DFT results

Pb at the Al position in CsCl-type PdAl (on 1 of 16 sublattice sites) was studied in PBEsol, where its substitution energy equals 2.49 eV.
Within r2SCAN, HfZrCGe (space group P-6m2) is found to have a lattice constant a of 3.317 Å and a lattice constant c of 13.60 Å.
Na at the Sr position in Sr2RuRhO6 (space group R-3) (on 1 of 6 sublattice sites) was studied in HSE06, where its density of states within about 0.4 eV of the Fermi level equals 0.128 states/eV per atom, its spin polarisation near the Fermi level equals -54.02 %, its net spin moment of the cell equals 10 μB and its largest spin moment on one atom equals 1.723 μB.
Within MACE-MPA-0 (machine-learned potential), the TiRuO4 (001) surface (space group P21/c) (4.9 Å thick film) is found to have a surface energy of 0.98 J/m².
Within SCAN+rVV10, As at the Mo position in tetragonal strontium molybdate (on 1 of 4 sublattice sites) is found to have a theoretical widest gap near the Fermi level of 3.857 eV and a theoretical gap between filled and empty levels of 0.022 eV.
Within TASK, a (001) surface slab of Ca8Mg2Rh (~13 Å thick, indexed on the ordered crystal's axes, outermost Ca replaced by Ba) is found to have a density of states within about 0.2 eV of the Fermi level of 0.872 states/eV per atom.
Within r2SCAN, Cu at the Co position in UCo2Ge2 (space group I4/mmm) (on 1 of 10 sublattice sites) (remark: doubtful) is found to have a density of states within about 0.4 eV of the Fermi level of 0.684 states/eV per atom, a spin polarisation near the Fermi level of 29.02 %, a net spin moment of the cell of 1.644 μB and a largest spin moment on one atom of 2.214 μB.
Within MACE-MPA-0 (machine-learned potential), the CaLaCuTe3 (010) surface (space group P21/m) (8.6 Å thick film) is found to have a surface energy of 0.51 J/m².
A two-dimensional crystal of zirconium monochloride (ZrCl) (space group P-3m1) (2L) was studied in LDA, where its work function equals 4.71 eV.
Within r²SCAN+SOC, Sr2MgPd4Si3 (space group P-4m2) is found to have a density of states within about 0.4 eV of the Fermi level of 0.492 states/eV per atom.
Pd substituting for Si in A15 V3Si (space group Pm-3n) (1 in 8) was studied in SCAN, where its density of states within about 0.4 eV of the Fermi level equals 1.064 states/eV per atom.
the TaVWSi6 (110) surface (space group Fmm2) (7.9 Å thick film) was studied in r2SCAN, where its density of states within about 0.2 eV of the Fermi level equals 0.440 states/eV per atom.
Within PBEsol, YPtNi (space group P31m) is found to have a lattice constant a of 6.774 Å and a lattice constant c of 3.857 Å.
Within HSE06, the Ta2MoCo9 (0001) surface (space group P-3m1) (18.6 Å thick film) (remark: doubtful: it includes the strain energy of another functional's geometry) is found to have a surface energy of 3.00 J/m².
Within M06-SX, rock-salt hafnium nitride is found to have a density of states within about 0.4 eV of the Fermi level of 0.218 states/eV per atom.
Zr2TiSnTe8 (space group P2/m) was studied in rVV10, where its bulk modulus equals 30 GPa.
the Co2ZnSn4 (10-11) surface (space group R-3m) (3.6 Å thick film) was studied in HSE06, where its theoretical band gap equals 0.00 eV.
the RuNi4Al5 (101) surface (space group P4/mmm) (11.4 Å thick film) was studied in OFR2 (remark: doubtful: it includes the strain energy of another functional's geometry), where its surface energy equals 2.52 J/m².
Within PBEsol, the HfZr2Ag (110) surface (space group P4/mmm) (4.4 Å thick film) is found to have a surface energy of 1.69 J/m².
Within PBEsol, CaLi4P2 (space group C2/m) is found to have a volume of 16.4 Å³ per atom.
Within r²SCAN+D3(BJ), BiTeSe4 (space group P2/m) is found to have a formation energy of -0.09 eV per atom.
Within r²SCAN+D4+SOC, the BeAg2I4 (101) surface (space group I-42m) (16.7 Å thick film) is found to have an ionization potential of 6.09 eV.
Within r²SCAN+D3(BJ), Ga4Se3S (space group Cm) is found to have a volume of 23.7 Å³ per atom.
Within optB88-vdW, the neutral W self-interstitial in Ta2W3S5Se5 (space group Cm) (vs. pure elements, 30 atoms/cell) (remark: doubtful: it includes the strain energy of another functional's geometry) is found to have a formation energy of 1.66 eV.